BLYP run on V2MoCr [Fm-3m], +0.75% uniaxial strain along [110] finished: DOS near EF (about ±0.2 eV) = 0.855 states/eV per atom, Fermi-surface average of vF = 5.123 10⁵ m/s, ΔE vs. the undeformed cell = 0.290 meV per atom, longitudinal stress in uniaxial tension (+) or compression (−) = 0.835 GPa
r2SCAN-L run on CdIrNiPb [F-43m, No. 216] finished: DOS near EF (about ±0.2 eV) = 0.832 states/eV per atom, Fermi-surface average of vF = 3.862 10⁵ m/s
DFT-PBEsol run on CrIr3 [Pm-3m, No. 221] finished: DOS near EF (about ±0.2 eV) = 0.711 states/eV per atom, Fermi-surface average of vF = 5.639 10⁵ m/s, spin polarization around the Fermi energy = 40.57 %, largest single-site spin moment (m_max) = 1.637 μB
rVV10 run on Ti2Pt3Ga [P4/mmm, No. 123] (remark: doubtful) finished: DOS near EF (about ±0.2 eV) = 1.046 states/eV per atom
DFT-r2SCAN run on NbPdCu4 [F-43m, No. 216] finished: DOS near EF (about ±0.2 eV) = 0.622 states/eV per atom, intraband plasma frequency ωp (isotropic average) = 3.912 eV, ρ0λ averaged over transport directions = 10.42 10⁻¹⁶ Ω m²
WC run on LuFe2Si2 [I4/mmm, No. 139] finished: DOS near EF (about ±0.2 eV) = 1.004 states/eV per atom
DFT-HSE06 run on ZrTiSb2O [C2/m, No. 12] finished: DOS near EF (about ±0.2 eV) = 0.231 states/eV per atom
LDA (VWN) run on PtCu3 [Pm-3m, No. 221], at 3 GPa finished: DOS near EF (about ±0.2 eV) = 0.489 states/eV per atom
DFT (LDA) run on Fe5As [Cmmm, No. 65] finished: DOS near EF (about ±0.2 eV) = 0.910 states/eV per atom, spin polarization around the Fermi energy = 23.86 %, largest single-site spin moment (m_max) = 2.208 μB
r2SCAN-L run on MoCu2Al [P63/mmc, No. 194] finished: DOS near EF (about ±0.2 eV) = 0.631 states/eV per atom, spin polarization around the Fermi energy = 49.02 %, largest single-site spin moment (m_max) = 1.000 μB
r2SCAN-L run on MnCuN [P4/nmm, No. 129], at 12 GPa finished: DOS near EF (about ±0.2 eV) = 0.358 states/eV per atom, spin polarization around the Fermi energy = 23.57 %, largest single-site spin moment (m_max) = 2.658 μB
LAK run on LaScAs [P4/nmm, No. 129], on the lattice of SrScAs finished: DOS near EF (about ±0.2 eV) = 1.287 states/eV per atom
rev-vdW-DF2 run on Ti5WSb2 [P-4m2, No. 115] (remark: doubtful: the average over energy may be far from the value at the Fermi level itself, and can even change the other way) finished: DOS near EF (about ±0.2 eV) = 1.500 states/eV per atom
DFT-r2SCAN run on BaRhSnGe2 [I4mm, No. 107] finished: DOS near EF (about ±0.2 eV) = 0.351 states/eV per atom, intraband plasma frequency ωp (isotropic average) = 4.056 eV, free-carrier plasma energy in the ab plane = 3.930 eV, free-carrier plasma energy in the c direction = 4.296 eV, ρ0λ averaged over transport directions = 20.09 10⁻¹⁶ Ω m², basal-plane ρλ = 21.75 10⁻¹⁶ Ω m²
HLE17 run on La3SnO [Pm-3m, No. 221] finished: DOS near EF (about ±0.2 eV) = 2.200 states/eV per atom
TM run on PdAuAgIn [I-4m2, No. 119], -3.6% biaxial strain in the (100) plane, other dimensions held finished: DOS near EF (about ±0.2 eV) = 0.357 states/eV per atom, Fermi-surface average of vF = 9.559 10⁵ m/s, ΔE vs. the undeformed cell = 48.67 meV per atom, average in-plane stress (tensile positive) = -14.14 GPa
HSEsol run on B3AlNSb3 [R3m, No. 160] finished: DOS near EF (about ±0.2 eV) = 0.250 states/eV per atom
mBEEF run on CoPt2Pd2 [I4mm] finished: DOS near EF (about ±0.2 eV) = 1.153 states/eV per atom, spin polarization around the Fermi energy = -34.22 %, largest single-site spin moment (m_max) = 2.208 μB
revTPSS run on CsCo2P2 [I4/mmm] finished: DOS near EF (about ±0.2 eV) = 0.476 states/eV per atom
DFT-r2SCAN run on Au2ZnSnSeTe3 [Cm, No. 8] finished: DOS near EF (about ±0.2 eV) = 0.116 states/eV per atom
LAK run on TaNi2B4 [Immm, No. 71] finished: DOS near EF (about ±0.2 eV) = 0.360 states/eV per atom
WC run on HfNi2P2 [P-3m1, No. 164] (remark: doubtful: the average over energy may be far from the value at the Fermi level itself, and can even change the other way) finished: DOS near EF (about ±0.2 eV) = 0.736 states/eV per atom
r2SCAN+SOC run on CuZr2As3 [P-4m2, No. 115] finished: DOS near EF (about ±0.2 eV) = 0.340 states/eV per atom
AM05 run on RbTaF3 [Pm-3m, No. 221], -2.25% biaxial strain in the (001) plane finished: DOS near EF (about ±0.2 eV) = 1.019 states/eV per atom
revTPSS run on CaAuSb [P63mc, No. 186], +2.4% uniaxial strain along [1-100], other dimensions held finished: DOS near EF (about ±0.2 eV) = 0.075 states/eV per atom
DFT-HSE06 run on Ir4Ni [R-3m], -1% biaxial strain in the (0001) plane finished: DOS near EF (about ±0.2 eV) = 0.724 states/eV per atom, ΔE vs. the undeformed cell = 6.728 meV per atom, average in-plane stress (tensile positive) = -8.452 GPa
DFT-PBEsol run on Gd3ScO [Pm-3m, No. 221] (remark: not the ground state) finished: DOS near EF (about ±0.2 eV) = 1.020 states/eV per atom, spin polarization around the Fermi energy = -28.69 %, VRH shear modulus G = 39.78 GPa, E_VRH = 100.1 GPa, C11 = 107.8 GPa, C12 = 49.74 GPa
DFT-r2SCAN run on PtCu2Al2 [Cm, No. 8] finished: DOS near EF (about ±0.2 eV) = 0.251 states/eV per atom, intraband plasma frequency ωp (isotropic average) = 6.058 eV, ρ0λ averaged over transport directions = 12.33 10⁻¹⁶ Ω m²
WC run on CdO [Fm-3m], +1.2% biaxial strain in the (001) plane finished: DOS near EF (about ±0.2 eV) = 0.203 states/eV per atom, Fermi-surface average of vF = 2.276 10⁵ m/s
DFT-HSE06 run on Co4HfNbSi4 [Cmmm, No. 65], +0.8% uniaxial strain along [100] finished: DOS near EF (about ±0.2 eV) = 0.302 states/eV per atom, ΔE vs. the undeformed cell = 0.974 meV per atom, longitudinal stress in uniaxial tension (+) or compression (−) = 2.982 GPa
r2SCAN+SOC run on BiTe [Fm-3m, No. 225], on the lattice of InTe finished: DOS near EF (about ±0.2 eV) = 0.455 states/eV per atom, Fermi-surface average of vF = 12.02 10⁵ m/s
DFT (LDA) run on Sr2Fe2OSe2F2 [I4/mmm, No. 139], at 12 GPa finished: DOS near EF (about ±0.2 eV) = 0.646 states/eV per atom, spin polarization around the Fermi energy = -21.24 %, largest single-site spin moment (m_max) = 2.653 μB